rev-vdW-DF2//r²SCAN+rVV10 gives the reaction Hf(OiPr)4 → Hf(OiPr)3* + OiPr* (with further changes of bonds; Hf(OiPr)4 = tetraisopropoxohafnium) on Cu2O(100) model of the Cu native oxide, with 5.6 bridging OH sites per nm² (1.43 nm² supercell) (remark: r2SCAN+rVV10 missed its lab check on barriers; a lower path may exist; crowded by its periodic images; includes a rearrangement of the surface) a reaction barrier from the adsorbed state of 0.81 eV. RPBE//r²SCAN+rVV10 gives the reaction SiH2Cl* → SiH2* + Cl* (decomposition of an adsorbed fragment; the group's Cl moves to a surface Ge atom that is bonded to its site, and its Si atom bonds to a surface Ge atom that is bonded to its site) at neighbouring atoms of two dimers in one row (Ge-SiH2Cl and Ge-Cl) on otherwise clean Ge(001)-2×1 (2.56 nm² cell) (remark: r2SCAN+rVV10 missed its lab check on barriers) an E_act of 0.71 eV and a backward reaction barrier of 0.28 eV. HSE06-D3(BJ)//r²SCAN+rVV10 predicts that the reaction Cl* + AsH3 → AsH2* + HCl on Si(100)-(2×1), with one Cl on each dimer atom (1.18 nm² cell) (remark: r2SCAN+rVV10 missed its lab check on barriers) has a reaction barrier from the adsorbed state of 1.01 eV and an apparent barrier (transition state vs. separated reactants) of 0.81 eV. HSE06-D3(BJ)//r²SCAN+rVV10 gives the etch step *Ti + *OH + HBr(g) → *Ti-Br + H2O(g) (HBr turning OH into H2O, with its Br going to Ti; once the site has reacted with 1 HBr) on bare TiO2-terminated tetragonal SrTiO3(001) (1.21 nm² surface cell) (remark: not checked against measurements; a barrierless path may exist; the reference surface relaxed to a lower form) an energy barrier from the adsorbed state of 0.26 eV, an energy of the transition state relative to the isolated reactants of -0.56 eV, an activation energy of the reverse reaction, measured from the adsorbed products of 0.70 eV and a max_(i<j) (E_j − E_i) along the reaction path, including desorption of 0.78 eV. r²SCAN+rVV10 gives the reaction OH* + BuSH → SBu* + H2O (BuSH = butanethiol) on β-Si3N4(0001) with 6.0 OH and 6.0 NH per nm² (1.50 nm² cell) (remark: this method missed its lab check on barriers; the slab has a lower form) a reaction barrier from the adsorbed state of 2.43 eV and an apparent barrier (transition state vs. separated reactants) of 1.81 eV. rev-vdW-DF2//r²SCAN+rVV10 predicts that the reaction B2H6 → H* + B2H5* (dissociative adsorption) on bare W(110) surface (1.13 nm² surface cell) (remark: r2SCAN+rVV10 missed its lab check on barriers; a higher saddle may lie on the way; a lower path may exist; other bonds change too; the saddle covers only a later part of the step) has an activation barrier relative to the start of the reaction pathway of 0.03 eV, an apparent activation energy (TS relative to the separated reactants) of -1.28 eV and a backward reaction barrier of 0.74 eV. HSE06-D3(BJ)//r²SCAN+rVV10 predicts that the ligand transfer Cl* + Al(CH3)3 → CH3* + AlCl(CH3)2, which hands CH3 to a top Hf atom (originally bonded to 4 O and 3 Cl) on Cl-terminated m-HfO2(-111) (9.2 Cl nm⁻²) (1.31 nm² surface cell) (remark: r2SCAN+rVV10 missed its lab check on barriers; a lower path may exist; includes the strain of a crowded layer) has an energy barrier from the adsorbed state of 1.29 eV, an energy of the transition state relative to the isolated reactants of 0.55 eV and a max_(i<j) (E_j − E_i) along the reaction path, including desorption of 1.29 eV. rev-vdW-DF2//r²SCAN+rVV10 gives the reaction O-H* + Ru(acac)3 → O-Ru(acac)2* + Hacac (Ru(acac)3 = tris(acetylacetonato)ruthenium) on amorphous Ta2O5 with 4.7 OH per nm² (1.27 nm² cell) (remark: r2SCAN+rVV10 missed its lab check on barriers; crowded by its periodic images; one patch of a glass that a learned potential made; the slab has a lower form) a reaction barrier from the adsorbed state of 1.65 eV and an apparent barrier (transition state vs. separated reactants) of -0.03 eV. RPBE//r²SCAN+rVV10 predicts that the reaction N2(g) → N2* (addition to dangling bonds; one N atom bonds to each site) at two neighbouring top atoms (bare Si and bare Si) on otherwise H-saturated 4H-SiC(0001) (0.98 nm² surface cell) (remark: r2SCAN+rVV10 missed its lab check on barriers; a spin crossing wasn't calculated; its electronic state is in doubt) has an energy barrier measured from the adsorbed state of 0.01 eV, an apparent activation energy (TS relative to the separated reactants) of 0.26 eV, a backward reaction barrier of 0.46 eV and an effective energy barrier (largest climb from any state to any later state on the path) of 0.26 eV. rev-vdW-DF2//r²SCAN+rVV10 predicts that the reaction GeH4(g) → GeH3* + H* (dissociative adsorption; GeH3 goes to the Ge atom and H to the Si atom) at the two atoms of one dimer (bare Si and bare Ge) on clean (2×1)-reconstructed Si0.75Ge0.25(001) under −1.0% epitaxial strain, matched to Si (2.36 nm² surface cell) (remark: r2SCAN+rVV10 missed its lab check on barriers; one random arrangement of the alloy; other bonds change too) has an energy barrier measured from the adsorbed state of 0.40 eV, an apparent activation energy (TS relative to the separated reactants) of -0.03 eV and an effective energy barrier (largest climb from any state to any later state on the path) of 0.40 eV. optB88-vdW//r²SCAN+rVV10 predicts that the reaction W(CO)6 → W(CO)5* + CO* on bare TiN(100) (1.16 nm² cell) (remark: r2SCAN+rVV10 missed its lab check on barriers) has a reaction barrier from the adsorbed state of 0.51 eV and an apparent barrier (transition state vs. separated reactants) of -0.86 eV. PBE0-D3(BJ) on r²SCAN+rVV10 geometries predicts that the reaction Si-CH3 + H2O → Si-OH + CH4 of one molecule with one Si-CH3 bond in OSG network (SiCOH) of composition Si30C10O55H30 with a third as many CH3 groups as silicon atoms (bond with the minimum transition-state energy among those sampled) (remark: barely checked against measurements; the glass is a bond-switching model; probably about 0.2 eV too low, to judge by coupled cluster on molecules) has a reaction barrier measured from the molecule's most stable state beside the bond of 1.85 eV. RPBE//r²SCAN+rVV10 predicts that the etch step (*O)3SiF + H2O(g) → (*O)2SiF(OH) + *OH (H2O breaking the Si-O back bond) on α-cristobalite SiO2(101) with 4.9 ≡Si-OH per nm² (one OH per surface Si bearing it) (1.63 nm² surface cell) (remark: r2SCAN+rVV10 missed its lab check on barriers; a higher saddle may lie on the way) has an energy barrier from the adsorbed state of 1.95 eV, an energy of the transition state relative to the isolated reactants of 1.60 eV and a backward reaction barrier of 0.50 eV. ωB97M-V//r²SCAN+rVV10 predicts that the reaction O-H* + HfCp(OMe)3 → O-Hf(C5H5)(OMe)2* + MeOH (HfCp(OMe)3 = (cyclopentadienyl)trimethoxohafnium) on amorphous TiO2 surface with an OH density of 4.1 nm⁻² (1.46 nm² supercell) (remark: r2SCAN+rVV10 missed its lab check on barriers; one patch of a glass that a learned potential made) has a reaction barrier from the adsorbed state of 0.45 eV and an apparent barrier (transition state vs. separated reactants) of -1.95 eV. ωB97M-V//r²SCAN+rVV10 gives the reaction Hf(NEtMe)4 → Hf(NEtMe)3* + NEtMe* (Hf(NEtMe)4 = tetrakis(ethylmethylamido)hafnium) on amorphous Al2O3 with 7.2 OH per nm² (2.22 nm² cell) (remark: r2SCAN+rVV10 missed its lab check on barriers; includes a surface proton's move; one patch of a glass that a learned potential made; the slab has a lower form) a reaction barrier from the adsorbed state of 0.99 eV. r²SCAN+rVV10 gives the reaction HfCl4 → HfCl3* + Cl* on clean NiAl(110) (0.92 nm² supercell) (remark: this method missed its lab check on barriers) a reaction barrier from the adsorbed state of 0.38 eV and an apparent barrier (transition state vs. separated reactants) of -1.17 eV.